DFT results

K2NpF6 (Immm, No. 71) by DFT (r2SCAN) => me*[100] 24 m₀
BaAg9Zn3 (C2/m, No. 12) by DFT (r2SCAN) => 400–700 nm absorption cross section per volume of a sphere in water in the small-particle limit 24 μm²/μm³, 700–1350 nm absorption cross section per volume of a sphere in water in the small-particle limit 2.8 μm²/μm³
LiTaOsSn (F-43m, No. 216) by DFT (r2SCAN) => density-of-states mass of conduction electrons 0.90 m₀, NC (300 K) 2.1e+19 cm^-3, gap to the next-higher conduction band 1.20 eV, hole mass 0.53 m₀, valence-band density-of-states effective mass 2.1 m₀, valence band effective density of states Nv at room temperature 7.8e+19 cm^-3
Sm2Ru3Si5 (P4/mnc) by DFT (r2SCAN) => g(EF) 0.26 per eV per atom
Rb3KAg2Sb2 (Pm) by r²SCAN+rVV10 => ΔHf -0.47 eV atom⁻¹
HfPt12Sn3 (P4/mmm) by DFT (r2SCAN) => Sn 5p electron count per atom (filled states) 2.5, mean energy of the filled tin 5p states measured from the Fermi level -5.47 eV
Ba3WO6 (P-1) by DFT (r2SCAN) => principal EFG component Vzz at the W site 4.91 ×10²¹ V/m², W-site field-gradient asymmetry parameter 0.33
RbAgPdF5 (Imma) by DFT (r2SCAN) => ΔHf -1.82 eV atom⁻¹
BiPdTe (Pmn21, No. 31) by r²SCAN+rVV10 => average QTAIM charge of Bi 0.51 e, average QTAIM charge of Pd -0.35 e, average QTAIM charge of Te -0.16 e
Pt8In2P (P4/mmm) by DFT (r2SCAN) => principal EFG component Vzz at the In site 0.92 ×10²¹ V/m², In-site field-gradient asymmetry parameter 0.00, absolute value of eQV_zz/h at the indium nucleus 17.1 MHz, highest zero-field quadrupole resonance frequency of the In nuclei 2.86 MHz, principal EFG component Vzz at the P site 0.97 ×10²¹ V/m², P-site field-gradient asymmetry parameter 0.00
K4MnBr6 (R-3c) by r²SCAN+U+rVV10 => mean K Bader volume 21.6 Å^3, mean Mn Bader volume 12.4 Å^3, mean Br Bader volume 40.4 Å^3
Cs2Pb(OH)6 (R-3, No. 148) by DFT (r2SCAN) => computed lowest direct bandgap 2.92 eV, computed SOC-corrected band gap 2.86 eV
Cu5Au4Zn2 (P2/m) by DFT (r2SCAN) => principal EFG component Vzz at the Zn site 3.30 ×10²¹ V/m², Zn-site field-gradient asymmetry parameter 0.16, absolute value of eQV_zz/h at the zinc nucleus 9.74 MHz, highest zero-field quadrupole resonance frequency of the Zn nuclei 2.91 MHz
BaSr2SnS4 (Imma, No. 74) by hybrid DFT (HSE06) => computed lowest direct bandgap 2.72 eV, computed SOC-corrected band gap 2.69 eV, computed direct band gap with SOC 2.69 eV
Nb3GeB (Cmcm, No. 63) by DFT (r2SCAN) => real part of the dielectric function at 633 nm 2.6, Im(ε) at 633 nm 21
rhombohedral LaOF (R-3m, No. 166) by DFT (r2SCAN) => electron effective mass 1.90 m₀
MgMn2F6 (P42/mnm, No. 136) by r²SCAN+U => absolute value of eQV_zz/h at the manganese nucleus 20.8 MHz, highest zero-field quadrupole resonance frequency of the Mn nuclei 6.23 MHz
Cs5Cu3I2Cl6 (Cmcm) by r²SCAN+rVV10 => Cs 5p electron count per atom (filled states) 6.0, DOS-weighted average of E − E_VBM over occupied Cs 5p states -8.41 eV, Cu 3d electron count per atom (filled states) 9.9, DOS-weighted average of E − E_VBM over occupied Cu 3d states -0.93 eV, I 5p electron count per atom (filled states) 5.5, DOS-weighted average of E − E_VBM over occupied I 5p states -3.19 eV
Rb3AsSe16 (Fd-3, No. 203) by r²SCAN+rVV10 => density-of-states mass of conduction electrons 3.7 m₀, NC (300 K) 1.8e+20 cm^-3, gap to the next-higher conduction band 0.00 eV, hole mass 3.3 m₀, valence-band density-of-states effective mass 6.1 m₀, valence band effective density of states Nv at room temperature 3.7e+20 cm^-3
MnSiO3 (I41/a, No. 88) by r²SCAN+U => distance to the convex hull 63 meV/atom, calculated density 4.31 g/cc; vs experimental value: density 4.32 g/cm³ (tetragonal garnet)
Y2BiSb (I41/amd, No. 141) by r²SCAN+rVV10 => Y 4d electron count per atom (filled states) 1.9, Bi 6s electron count per atom (filled states) 1.6, mean energy of the filled bismuth 6s states measured from the Fermi level -10.83 eV, Bi 6p electron count per atom (filled states) 3.9, mean energy of the filled bismuth 6p states measured from the Fermi level -2.24 eV, Sb 5s electron count per atom (filled states) 1.5
C6H8Cl2N2Pt (P2/c, No. 13) by r²SCAN+rVV10 shifted to the HSE06 gap => zero-frequency electronic refractive index 1.85, optical permittivity ε_opt 3.41, optical constant n at 589 nm 1.89, long-wavelength birefringence 0.166, 589 nm birefringence 0.162, reciprocal dispersive power 26
Ti2Ir5Si (Pbam, No. 55) by DFT (r2SCAN) => 400–700 nm absorption cross section per volume of a sphere in water in the small-particle limit 5.9 μm²/μm³, 700–1350 nm absorption cross section per volume of a sphere in water in the small-particle limit 2.6 μm²/μm³
TmMoO4F (P21/c, No. 14) by DFT (r2SCAN) (remark: 4f levels left out) => distance to the convex hull 0.0 meV/atom, calculated density 6.15 g/cc